Task: estimate the LDA result for In3GaTe2Se2 (Cm).
Answer: cell volume per atom 30.5 Å3/atom

Task: estimate the LDA+U result for Rb2Cu2HfS4 (#21) ([001] axis strained uniaxially by -1.5%).
Answer: cell volume per atom 22.2 Å3/atom

Q: What does HSE12 give for Sc2SiSe (#166)?
A: The cell volume per atom is 20.6 Å3/atom.

Task: estimate the Stillinger-Weber (force field) result for Zn7Se4S2Te (#8).
Answer: cell volume per atom 22.9 Å3/atom